Computed values

trigonal In2AlN3 [P3m1]
functional: DFT-LDA
calculated energy gap: 0.4 eV